Computed values

Si(OH)F-Si bond cleavage on model Si(100) (edge of a Si10 cage, H caps, etchant: HF₂⁻, solvent: water), 3 additional explicit H₂O, etchant at 1 mol L⁻¹, associative reaction path
functional: ωB97M-V/C-PCM//B3LYP-D4
remark: this method missed its lab check
Gibbs free energy of association of the separated reactants into the reactant complex at 25 °C: 18.2 kJ mol⁻¹
free energy of the Si–F bond-forming transition state TS1 relative to the isolated reactants at 25 °C: 24.8 kJ mol⁻¹
G(first intermediate, adduct) − G(separated reactants) at 25 °C: 11.9 kJ mol⁻¹
free energy of the second transition state (Si–Si bond breaking) with respect to the isolated reactants at 25 °C: 26.5 kJ mol⁻¹
G(INT2) − G(separated reactants) at 25 °C (bond broken, new group on the center): 21.3 kJ mol⁻¹
G_rel of the 3rd TS (H transfer, T = 25 °C, zero at separated reactants): 25.5 kJ mol⁻¹

aqueous cleavage of the Si-O bond of Si(OH)2-O in the ring Si(OH)2O(Si(OH)2O) (a cluster model of strained SiO2) by acid hydrolysis with H3O⁺, 3 additional explicit H₂O, etchant at 1 mol L⁻¹, associative reaction path
functional: ωB97M-V/C-PCM//B3LYP-D4
remark: this method missed its lab check; probably too high, as the hydronium must stay beside the bond
Gibbs free energy of association of the separated reactants into the reactant complex at 25 °C: 38.3 kJ mol⁻¹
free energy of the Si–O bond-forming transition state TS1 relative to the isolated reactants at 25 °C: 40.9 kJ mol⁻¹
free energy ΔG of the reaction intermediate referenced to infinitely separated reactants (adduct, 25 °C): 47.2 kJ mol⁻¹
Gibbs free energy of the product complex relative to the separated reactants at 25 °C: -55.7 kJ mol⁻¹

aqueous cleavage of the Si-Ge bond of Si(OSiH3)3-GeH3 (a cluster model of SiGe under its native oxide) by HF, 3 additional explicit H₂O, etchant at 1 mol L⁻¹, associative reaction path
functional: PBE0-D3(BJ)/SMD//B3LYP-D4
remark: this method missed its lab check
Gibbs free energy of association of the separated reactants into the reactant complex at 25 °C: 34.7 kJ mol⁻¹
ΔG‡(TS1) vs. separated reactants (Si–F formation + H transfer, 25 °C): 65.1 kJ mol⁻¹
G(first intermediate, adduct) − G(separated reactants) at 25 °C: 56.4 kJ mol⁻¹
ΔG‡(TS2) with respect to the separated reactants for Si–Ge bond scission at 25 °C: 83.2 kJ mol⁻¹
Gibbs free energy of the product complex relative to the separated reactants at 25 °C: -56.1 kJ mol⁻¹

Si-Br cleavage by OH⁻(aq) in SiH₃-Br, 3 extra explicit H2O, [etchant] = 1 M, direct route, no adduct
functional: ωB97M-V/SMD//B3LYP-D4
remark: this method missed its lab check
Gibbs free energy of association of the separated reactants into the reactant complex at 25 °C: 29.8 kJ mol⁻¹
Gibbs free energy of the product complex relative to the separated reactants at 25 °C: -109.5 kJ mol⁻¹

aqueous-phase Si–H hydrolysis of SiH₂F-H by H2O, model with 3 extra explicit waters, reacting associatively in pure water
functional: DLPNO-CCSD(T)/CBS//B3LYP-D4 plus ωB97M-V/SMD solvation
remark: this method missed its lab check
Gibbs free energy of association of the separated reactants into the reactant complex at 25 °C: 23.2 kJ mol⁻¹
G(first intermediate, adduct) − G(separated reactants) at 25 °C: 21.7 kJ mol⁻¹
relative free energy at 25 °C of the adduct formed as the second intermediate, with the sum of the isolated reactants set to zero: 79.8 kJ mol⁻¹
Gibbs energy of the third transition state relative to the separated reactants (Si-H breaks and H transfer, 25 °C): 83.7 kJ/mol
Gibbs free energy of the product complex relative to the separated reactants at 25 °C: -69.0 kJ mol⁻¹

Ge–Ge bond cleavage in the SiGe cluster model Ge(GeH₃)(SiH₃)(OH)-GeH₃ by F⁻ in aqueous solution, 3 extra explicit H2O, [etchant] = 1 M, direct route, no adduct
functional: LC-ωPBE-D3(BJ)/SMD//B3LYP-D4
remark: this method missed its lab check
Gibbs free energy of association of the separated reactants into the reactant complex at 25 °C: 29.1 kJ mol⁻¹
G(intermediate) − G(separated reactants) at 25 °C (bond broken, new group on the center): 134.8 kJ mol⁻¹
Gibbs free energy of the second transition state (H transfer) relative to the separated reactants at 25 °C: 146.0 kJ mol⁻¹
Gibbs free energy of the product complex relative to the separated reactants at 25 °C: 56.9 kJ mol⁻¹

the aqueous cleavage of the Ti-O bond of Ti(OH)3-OSi(OH)3 (a cluster model of a silicate of Ti) by H3PO4, 3 further explicit waters, etchant at 1 mol/L, a path on which the metal first binds the new group
functional: LC-ωPBE-D3(BJ)/SMD//B3LYP-D4
remark: this method missed its lab check; includes the metal's uptake of water; the metal may hold too few waters; forms with a further bridge, which can be much lower, were left out
Gibbs free energy of association of the separated reactants into the reactant complex at 25 °C: -1.2 kJ mol⁻¹
free energy of the Ti–O bond-forming transition state TS1 relative to the isolated reactants at 25 °C: 2.7 kJ mol⁻¹
Gibbs free energy of the first intermediate (bond intact, new non-water ligand on the metal) relative to the separated reactants at 25 °C: -22.2 kJ mol⁻¹
Gibbs free energy of the second transition state (H transfer) relative to the separated reactants at 25 °C: 5.0 kJ mol⁻¹
Gibbs free energy of the second intermediate (bond intact, new non-water ligand on the metal) relative to the separated reactants at 25 °C: 5.4 kJ mol⁻¹
ΔG(separated reactants → Ti-O cleavage TS3) at 25 °C: 9.6 kJ mol⁻¹

wet-etch step in which aqueous H₃PO₄ breaks the Si-O bond of the arsenic-doped oxide model SiF₃-OAs(OH)₂, 3 additional explicit H₂O, etchant at 1 mol L⁻¹, associative reaction path
functional: PBE0-D3(BJ)/SMD//B3LYP-D4
remark: this method missed its lab check
Gibbs free energy of association of the separated reactants into the reactant complex at 25 °C: 7.8 kJ mol⁻¹
free energy of the Si–O bond-forming transition state TS1 relative to the isolated reactants at 25 °C: 23.5 kJ mol⁻¹
G(first intermediate, adduct) − G(separated reactants) at 25 °C: 11.4 kJ mol⁻¹
ΔG(separated reactants → transition state 2) for forming the Si–O bond at 25 °C: 39.4 kJ mol⁻¹
relative free energy at 25 °C of the adduct formed as the second intermediate, with the sum of the isolated reactants set to zero: 29.5 kJ mol⁻¹
Gibbs energy ΔG at 25 °C of the third intermediate (an adduct) referenced to infinitely separated reactants: 22.8 kJ mol⁻¹

aqueous cleavage of the Si-O bond of Si(OH)3-OSO2OH (a cluster model of SiO2 in sulfuric acid) by H3PO4, 3 additional explicit H₂O, etchant at 1 mol L⁻¹, associative reaction path
functional: ωB97M-V/C-PCM//B3LYP-D4
remark: this method missed its lab check
Gibbs free energy of association of the separated reactants into the reactant complex at 25 °C: -18.4 kJ mol⁻¹
free energy of the Si–O bond-forming transition state TS1 relative to the isolated reactants at 25 °C: 12.6 kJ mol⁻¹
free energy ΔG of the reaction intermediate referenced to infinitely separated reactants (adduct, 25 °C): 18.5 kJ mol⁻¹
Gibbs free energy of the product complex relative to the separated reactants at 25 °C: -24.9 kJ mol⁻¹

the aqueous cleavage of the Si-O bond of Si(OH)F2-OSiH3 (a cluster model of SiO2) by water (helped by HF), 3 further explicit waters, etchant at 1 mol/L, associative path
functional: PBE0-D3(BJ)/SMD//B3LYP-D4
remark: this method missed its lab check
Gibbs free energy of association of the separated reactants into the reactant complex at 25 °C: 16.5 kJ mol⁻¹
free energy of the Si–O bond-forming transition state TS1 relative to the isolated reactants at 25 °C: 45.7 kJ mol⁻¹
G(first intermediate, adduct) − G(separated reactants) at 25 °C: 29.7 kJ mol⁻¹
G_rel of the 2nd TS (3 H transfers, T = 25 °C, zero at isolated reactants): 44.6 kJ mol⁻¹
relative free energy at 25 °C of the adduct formed as the second intermediate, with the sum of the isolated reactants set to zero: 37.8 kJ mol⁻¹
G_rel of the 3rd TS (H transfer, T = 25 °C, zero at separated reactants): 51.2 kJ mol⁻¹

oxidation of Ga(OH)₂(H₂O)-AsH₂ (cluster representation of GaAs) at its Ga–As bond by the aqueous H₂O₂/H₃O⁺ system, stepwise oxidation by 1 molar preassociated etchant with 3 added explicit waters
functional: LC-ωPBE-D3(BJ)/SMD//B3LYP-D4
remark: this method missed its lab check; includes the metal's uptake of water; the metal may hold too few waters
Gibbs free energy of association of the separated reactants into the reactant complex at 25 °C: -32.8 kJ mol⁻¹
Gibbs energy of the first transition state relative to the separated reactants (As-O forms, O-O breaks and H transfer, 25 °C): 103.7 kJ/mol
Gibbs energy of the first intermediate relative to the separated reactants (with the bond whole and no new group other than water on the metal after the oxidant has split, 25 °C): -292.3 kJ/mol
Gibbs energy of the second intermediate relative to the separated reactants (with the bond whole and no new group other than water on the metal after the oxidant has split, 25 °C): -327.9 kJ/mol
ΔG(separated reactants → Ga-As cleavage TS3) at 25 °C: -292.6 kJ mol⁻¹
Gibbs free energy of the product complex relative to the separated reactants at 25 °C: -353.2 kJ mol⁻¹

the aqueous cleavage of the Si-N bond of SiF3-NHSiH3 (a cluster model of silicon nitride) by HF with H3PO4, 3 further explicit waters, etchant at 1 mol/L, its parts already together, associative path
functional: ωB97M-V/SMD//B3LYP-D4
remark: this method missed its lab check
Gibbs free energy of association of the separated reactants into the reactant complex at 25 °C: 27.2 kJ mol⁻¹
ΔG‡(TS1) vs. separated reactants (Si–F formation + H transfer, 25 °C): 34.3 kJ mol⁻¹
G(first intermediate, adduct) − G(separated reactants) at 25 °C: 4.8 kJ mol⁻¹
Gibbs free energy of the second transition state (H transfer) relative to the separated reactants at 25 °C: 9.1 kJ mol⁻¹
relative free energy at 25 °C of the adduct formed as the second intermediate, with the sum of the isolated reactants set to zero: -18.4 kJ mol⁻¹
Gibbs free energy of TS3 (Si-O bond formation) relative to the separated reactants at 25 °C: -13.9 kJ mol⁻¹

cleavage of the Si–O bond by aqueous HF₂⁻ in the Si(OSiH₃)₂F-OSiH₃ cluster model of SiO₂, 3 additional explicit H₂O, etchant at 1 mol L⁻¹, associative reaction path
functional: ωB97M-V/SMD//B3LYP-D4
remark: this method missed its lab check
Gibbs free energy of association of the separated reactants into the reactant complex at 25 °C: 19.9 kJ mol⁻¹
free energy of the Si–F bond-forming transition state TS1 relative to the isolated reactants at 25 °C: 36.2 kJ mol⁻¹
G(first intermediate, adduct) − G(separated reactants) at 25 °C: 13.1 kJ mol⁻¹
Gibbs energy at 25 °C of the 2nd TS (Si–F bond formation, 3 hydrogen transfers) minus that of the separated reactants: 44.5 kJ mol⁻¹
relative free energy at 25 °C of the adduct formed as the second intermediate, with the sum of the isolated reactants set to zero: 16.6 kJ mol⁻¹
ΔG(separated reactants → Si-O cleavage TS3) at 25 °C: 19.8 kJ mol⁻¹

the aqueous oxidation of the Ga-P bond of GaCl2(H2O)-PH2 (a cluster model of GaP) by H2O2, 3 further explicit waters, etchant at 1 mol/L, multistep oxidation
functional: r2SCAN-D4/SMD//B3LYP-D4
remark: this method missed its lab check; includes the metal's uptake of water; the metal may hold too few waters
Gibbs free energy of association of the separated reactants into the reactant complex at 25 °C: 0.3 kJ mol⁻¹
Gibbs energy of the first transition state relative to the separated reactants (P-O forms, O-O breaks and H transfer, 25 °C): 45.2 kJ/mol
Gibbs energy of the first intermediate relative to the separated reactants (with the bond whole and no new group other than water on the metal after the oxidant has split, 25 °C): -341.2 kJ/mol
Gibbs energy of the second intermediate relative to the separated reactants (with the bond whole and no new group other than water on the metal after the oxidant has split, 25 °C): -327.5 kJ/mol
Gibbs free energy of TS3 (Ga-O bond formation) relative to the separated reactants at 25 °C: -311.1 kJ mol⁻¹
Gibbs energy of the third intermediate relative to the separated reactants (with the bond whole and a new group other than water on the metal after the oxidant has split, 25 °C): -317.8 kJ/mol

aqueous cleavage of the Ge-H bond of GeH(GeH3)2-H (a cluster model of germanium) by water (helped by NH3), 3 extra explicit H2O, [etchant] = 1 M, direct route, no adduct
functional: r2SCAN-D4/SMD//B3LYP-D4
remark: this method missed its lab check
Gibbs free energy of association of the separated reactants into the reactant complex at 25 °C: 26.3 kJ mol⁻¹
activation free energy ΔG‡ for Ge–H scission with Ge–O bond formation and H transfer at 25 °C (referenced to infinitely separated reactants): 128.1 kJ mol⁻¹
Gibbs free energy of the product complex relative to the separated reactants at 25 °C: 19.9 kJ mol⁻¹

the aqueous cleavage of the Ge-Ge bond of Ge(OH)3-GeH3 (a cluster model of germanium) by water, 3 further explicit waters, in pure water, associative path
functional: r2SCAN-D4/SMD//B3LYP-D4
remark: this method missed its lab check
Gibbs free energy of association of the separated reactants into the reactant complex at 25 °C: 9.8 kJ mol⁻¹
G(first intermediate, adduct) − G(separated reactants) at 25 °C: 71.8 kJ mol⁻¹
free energy of the second transition state (Ge–Ge bond breaking) with respect to the isolated reactants at 25 °C: 143.3 kJ mol⁻¹
G(INT2) − G(separated reactants) at 25 °C (bond broken, new group on the center): 139.3 kJ mol⁻¹
G(TS3, 2 H transfers) − ΣG(isolated reactants) at 25 °C: 133.3 kJ mol⁻¹
Gibbs free energy of the product complex relative to the separated reactants at 25 °C: 16.0 kJ mol⁻¹

aqueous cleavage of the Si-O bond of Si(CH2SiH3)(OH)2-OSiH3 (a cluster model of a low-k film or a silane's monolayer) by acid hydrolysis with H3O⁺, 3 additional explicit H₂O, etchant at 1 mol L⁻¹, associative reaction path
functional: ωB97M-V/C-PCM//B3LYP-D4
remark: this method missed its lab check; probably too high, as the hydronium must stay beside the bond
Gibbs free energy of association of the separated reactants into the reactant complex at 25 °C: 32.4 kJ mol⁻¹
ΔG‡(TS1) vs. separated reactants (Si–O formation + H transfer, 25 °C): 99.6 kJ mol⁻¹
free energy ΔG of the reaction intermediate referenced to infinitely separated reactants (adduct, 25 °C): 80.1 kJ mol⁻¹
ΔG_TS2 (Si-O breaking + H transfer, T = 25 °C, relative to the free reactants): 90.6 kJ mol⁻¹
Gibbs free energy of the product complex relative to the separated reactants at 25 °C: 54.3 kJ mol⁻¹

Si–H bond-breaking reaction of Si(SiH₃)₃–H, a cluster model for Si, with F⁻(aq), 3 extra explicit H2O, [etchant] = 1 M, direct route, no adduct
functional: LC-ωPBE-D3(BJ)/SMD//B3LYP-D4
remark: this method missed its lab check
Gibbs free energy of association of the separated reactants into the reactant complex at 25 °C: 35.8 kJ mol⁻¹
activation free energy ΔG‡ for Si–H scission with Si–F bond formation and H transfer at 25 °C (referenced to infinitely separated reactants): 137.1 kJ mol⁻¹
Gibbs free energy of the product complex relative to the separated reactants at 25 °C: 14.1 kJ mol⁻¹

Al-O bond-breaking reaction in aqueous etching of Al silicate by the F⁻ ion (cluster model Al(OH)₂(H₂O)-OSi(OH)₃), 3 extra explicit H2O, [etchant] = 1 M, incoming ligand coordinates to the metal first
functional: ωB97M-V/SMD//B3LYP-D4
remark: this method missed its lab check; includes the metal's uptake of water; the metal may hold too few waters; forms with a further bridge, which can be much lower, were left out
Gibbs free energy of association of the separated reactants into the reactant complex at 25 °C: -14.0 kJ mol⁻¹
free energy of the Al–F bond-forming transition state TS1 relative to the isolated reactants at 25 °C: 17.3 kJ mol⁻¹
Gibbs free energy of the first intermediate (bond intact, new non-water ligand on the metal) relative to the separated reactants at 25 °C: -52.3 kJ mol⁻¹
G_rel of the 2nd TS (2 H transfers, T = 25 °C, zero at isolated reactants): 15.3 kJ mol⁻¹
Gibbs free energy of the second intermediate (bond intact, new non-water ligand on the metal) relative to the separated reactants at 25 °C: -7.9 kJ mol⁻¹
Gibbs free energy of the product complex relative to the separated reactants at 25 °C: -31.1 kJ mol⁻¹

Si-N cleavage reaction in the SiN_x wet etch by aqueous H₃PO₄ (model cluster Si(NH₂)₂F-NHSiH₃), 6 additional explicit H₂O, etchant at 1 mol L⁻¹, associative reaction path
functional: PBE0-D3(BJ)/SMD//B3LYP-D4
remark: this method missed its lab check
Gibbs free energy of association of the separated reactants into the reactant complex at 25 °C: -6.2 kJ mol⁻¹
free energy of the Si–O bond-forming transition state TS1 relative to the isolated reactants at 25 °C: 2.8 kJ mol⁻¹
G(first intermediate, adduct) − G(separated reactants) at 25 °C: -44.6 kJ mol⁻¹
Gibbs free energy of the second transition state (H transfer) relative to the separated reactants at 25 °C: -40.4 kJ mol⁻¹
relative free energy at 25 °C of the adduct formed as the second intermediate, with the sum of the isolated reactants set to zero: -69.2 kJ mol⁻¹
Gibbs free energy of TS3 (Si-O bond formation) relative to the separated reactants at 25 °C: -34.2 kJ mol⁻¹

reaction Si(OH)₂F-OSi(OH)₃ + HO₂⁻ (aq, Si-O cleavage, anion O-O bond kept, SiO₂ cluster model), 3 additional explicit H₂O, etchant at 1 mol L⁻¹, associative reaction path
functional: ωB97M-V/C-PCM//B3LYP-D4
remark: this method missed its lab check
Gibbs free energy of association of the separated reactants into the reactant complex at 25 °C: -39.8 kJ mol⁻¹
free energy of the Si–O bond-forming transition state TS1 relative to the isolated reactants at 25 °C: -11.1 kJ mol⁻¹
free energy ΔG of the reaction intermediate referenced to infinitely separated reactants (adduct, 25 °C): -36.5 kJ mol⁻¹
ΔG‡(TS2) with respect to the separated reactants for Si–O bond scission at 25 °C: 13.3 kJ mol⁻¹
Gibbs free energy of the product complex relative to the separated reactants at 25 °C: -29.5 kJ mol⁻¹

Ga–P bond cleavage in Ga(OH)₂(H₂O)-PH₂ (a cluster model of GaP) by HCl in aqueous solution, reactants plus 3 explicit H2O, preformed etchant complex conc. 1 M, incoming group attaches to the metal first
functional: LC-ωPBE-D3(BJ)/SMD//B3LYP-D4
remark: this method missed its lab check; includes the metal's uptake of water; the metal may hold too few waters
Gibbs free energy of association of the separated reactants into the reactant complex at 25 °C: -25.5 kJ mol⁻¹
Gibbs free energy of the first intermediate (bond intact, new non-water ligand on the metal) relative to the separated reactants at 25 °C: -56.4 kJ mol⁻¹
G_rel of the 2nd TS (3 H transfers, T = 25 °C, zero at isolated reactants): 4.8 kJ mol⁻¹
Gibbs free energy of the second intermediate (bond intact, new non-water ligand on the metal) relative to the separated reactants at 25 °C: -38.5 kJ mol⁻¹
Gibbs free energy of the product complex relative to the separated reactants at 25 °C: -43.9 kJ mol⁻¹

the aqueous cleavage of the Si-O bond of Si(OH)2F-OSiH3 (a cluster model of SiO2) by OH⁻, 3 further explicit waters, etchant at 1 mol/L, associative path
functional: r2SCAN-D4/SMD//B3LYP-D4
remark: this method missed its lab check
Gibbs free energy of association of the separated reactants into the reactant complex at 25 °C: -32.5 kJ mol⁻¹
free energy of TS1 with respect to the isolated reactants at 25 °C (Si–O formation with 2 H transfers): 19.8 kJ mol⁻¹
free energy ΔG of the reaction intermediate referenced to infinitely separated reactants (adduct, 25 °C): -25.4 kJ mol⁻¹
ΔG‡(TS2) with respect to the separated reactants for Si–O bond scission at 25 °C: 0.2 kJ mol⁻¹
Gibbs free energy of the product complex relative to the separated reactants at 25 °C: -35.0 kJ mol⁻¹

aqueous reaction in which water, with the help of ethane-1,2-diamine, splits the Si–C bond of SiF₃–CH₃ (a cluster model of a low-dielectric-constant organosilicate), 3 additional explicit H₂O, etchant at 1 mol L⁻¹, associative reaction path
functional: ωB97M-V/C-PCM//B3LYP-D4
remark: this method missed its lab check
Gibbs free energy of association of the separated reactants into the reactant complex at 25 °C: 37.6 kJ mol⁻¹
G(first intermediate, adduct) − G(separated reactants) at 25 °C: -23.4 kJ mol⁻¹
Gibbs free energy of TS2 (Si–O bond formation with H transfer) relative to the separated reactants at 25 °C: 24.9 kJ mol⁻¹
relative free energy at 25 °C of the adduct formed as the second intermediate, with the sum of the isolated reactants set to zero: 28.9 kJ mol⁻¹
Gibbs energy of the third transition state relative to the separated reactants (Si-C breaks and H transfer, 25 °C): 117.3 kJ/mol
Gibbs free energy of the product complex relative to the separated reactants at 25 °C: -122.3 kJ mol⁻¹

water-induced Si-C bond scission in the Si(OH)₃-CH₂CH₂SiH₃ cluster model of SiC or SiCO in aqueous solution, direct mechanism in pure water, no adduct, 3 extra explicit H2O
functional: ωB97M-V/C-PCM//B3LYP-D4
remark: this method missed its lab check
Gibbs free energy of association of the separated reactants into the reactant complex at 25 °C: 13.4 kJ mol⁻¹
Gibbs energy of the transition state relative to the separated reactants (Si-O forms, Si-C breaks and 4 H transfers, 25 °C): 207.4 kJ/mol
Gibbs free energy of the product complex relative to the separated reactants at 25 °C: -78.6 kJ mol⁻¹

hydrolysis of the Ge–F bond in [GeF₄–F]⁻ by H2O in aqueous solution, model with 3 extra explicit waters, reacting associatively in pure water
functional: r2SCAN-D4/SMD//B3LYP-D4
remark: this method missed its lab check
Gibbs free energy of association of the separated reactants into the reactant complex at 25 °C: 17.2 kJ mol⁻¹
free energy of the Ge–O bond-forming transition state TS1 relative to the isolated reactants at 25 °C: 25.5 kJ mol⁻¹
G(first intermediate, adduct) − G(separated reactants) at 25 °C: -35.2 kJ mol⁻¹
relative free energy at 25 °C of the adduct formed as the second intermediate, with the sum of the isolated reactants set to zero: -21.8 kJ mol⁻¹
free energy of the third transition state (Ge-F bond breaking with hydrogen transfer) with respect to the isolated reactants at 25 °C: 25.8 kJ mol⁻¹
Gibbs free energy of the product complex relative to the separated reactants at 25 °C: -12.5 kJ mol⁻¹

neutral Si–N hydrolysis of Si(NH₂)₃-NH₂ (Si3N4 cluster model) in water, model with 3 extra explicit waters, reacting associatively in pure water
functional: PBE0-D3(BJ)/SMD//B3LYP-D4
remark: this method missed its lab check
Gibbs free energy of association of the separated reactants into the reactant complex at 25 °C: 3.3 kJ mol⁻¹
free energy of the Si–O bond-forming transition state TS1 relative to the isolated reactants at 25 °C: 69.7 kJ mol⁻¹
G(first intermediate, adduct) − G(separated reactants) at 25 °C: -11.6 kJ mol⁻¹
relative free energy at 25 °C of the adduct formed as the second intermediate, with the sum of the isolated reactants set to zero: -9.5 kJ mol⁻¹
ΔG‡(TS2) with respect to the separated reactants for Si–N bond scission at 25 °C: -7.4 kJ mol⁻¹
Gibbs free energy of the product complex relative to the separated reactants at 25 °C: -64.9 kJ mol⁻¹

aqueous oxidation of the Ge-H bond of GeH(GeH3)2-H (a cluster model of germanium) by peracetic acid with HF, 1 mol dm⁻³ preassociated etchant, 3 further water molecules treated explicitly, oxidation in one elementary step
functional: ωB97M-V/C-PCM//B3LYP-D4
remark: this method missed its lab check
Gibbs free energy of association of the separated reactants into the reactant complex at 25 °C: 40.9 kJ mol⁻¹
Gibbs free energy of the product complex relative to the separated reactants at 25 °C: -333.0 kJ mol⁻¹

the aqueous cleavage of the Si-C bond of SiF3-CH3 (a cluster model of a low-k organosilicate) by HF with H3O⁺, 3 further explicit waters, etchant at 1 mol/L, its parts already together, associative path
functional: r2SCAN-D4/SMD//B3LYP-D4
remark: this method missed its lab check
Gibbs free energy of association of the separated reactants into the reactant complex at 25 °C: 30.7 kJ mol⁻¹
free energy of the Si–F bond-forming transition state TS1 relative to the isolated reactants at 25 °C: 50.9 kJ mol⁻¹
free energy ΔG of the reaction intermediate referenced to infinitely separated reactants (adduct, 25 °C): 44.1 kJ mol⁻¹
Gibbs energy of the second transition state relative to the separated reactants (Si-O forms, Si-C breaks and H transfer, 25 °C): 139.1 kJ/mol
Gibbs free energy of the product complex relative to the separated reactants at 25 °C: -47.0 kJ mol⁻¹

aqueous cleavage of the Si-O bond of Si(OH)2-O in the ring Si(OH)2O(Si(OH)2O)3 (a cluster model of SiO2) by H3PO4, 3 additional explicit H₂O, etchant at 1 mol L⁻¹, associative reaction path
functional: ωB97M-V/SMD//B3LYP-D4
remark: this method missed its lab check
Gibbs free energy of association of the separated reactants into the reactant complex at 25 °C: -7.0 kJ mol⁻¹
free energy of the Si–O bond-forming transition state TS1 relative to the isolated reactants at 25 °C: 47.0 kJ mol⁻¹
free energy ΔG of the reaction intermediate referenced to infinitely separated reactants (adduct, 25 °C): 43.6 kJ mol⁻¹
ΔG_TS2 (Si-O breaking + H transfer, T = 25 °C, relative to the free reactants): 56.9 kJ mol⁻¹
Gibbs free energy of the product complex relative to the separated reactants at 25 °C: 12.0 kJ mol⁻¹

aqueous Si-Sn scission with F⁻ as the etching species (SiH₂(OH)-SnH₃ cluster for SiGeSn), 3 extra explicit H2O, [etchant] = 1 M, direct route, no adduct
functional: ωB97M-V/C-PCM//B3LYP-D4
remark: this method missed its lab check
Gibbs free energy of association of the separated reactants into the reactant complex at 25 °C: 24.6 kJ mol⁻¹
Gibbs free energy of the first transition state (Si-F bond formation and Si-Sn bond cleavage) relative to the separated reactants at 25 °C: 37.6 kJ mol⁻¹
G(intermediate) − G(separated reactants) at 25 °C (bond broken, new group on the center): -25.4 kJ mol⁻¹
Gibbs free energy of the second transition state (H transfer) relative to the separated reactants at 25 °C: 2.4 kJ mol⁻¹
Gibbs free energy of the product complex relative to the separated reactants at 25 °C: -51.7 kJ mol⁻¹

Si-Cl cleavage by OH⁻(aq) in Si(OH)₃-Cl, 3 extra explicit H2O, [etchant] = 1 M, direct route, no adduct
functional: DLPNO-CCSD(T)/CBS//B3LYP-D4 plus ωB97M-V/SMD solvation
remark: this method missed its lab check
Gibbs free energy of association of the separated reactants into the reactant complex at 25 °C: -30.1 kJ mol⁻¹
Gibbs free energy of the transition state (Si–O formation, Si–Cl cleavage, 2 H transfers) relative to the separated reactants at 25 °C: 10.8 kJ mol⁻¹
Gibbs free energy of the product complex relative to the separated reactants at 25 °C: -120.8 kJ mol⁻¹